Simulation summary

r2SCAN predicts that B₆NP₅ (Cm) has a minimum distance from B to its nearest neighbors of 1.646 Å and a distance from boron to the furthest atom in its first coordination sphere of 1.919 Å.

PBEsol gives BCoFe (Cm) a minimum distance from B to its nearest neighbors of 2.036 Å and a distance from boron to the furthest atom in its first coordination sphere of 2.141 Å.

PBE gives B₄CoFeNi₂ (Pm) a minimum distance from B to its nearest neighbors of 1.788 Å and a distance from boron to the furthest atom in its first coordination sphere of 1.815 Å.